Compound & Case & Functional & Shortest B-Ir distance [Å] & Bader charge of the B solute [e] & Expansion normal to the boundary, relative to the clean one [Å] \\
\hline
B solute at the Σ9 (221)[1-10] STGB in fcc Ir & interstitial, 4.51 solute atoms/nm² & DFT (r2SCAN) & 2.11 & 0.36 & 0.15 \\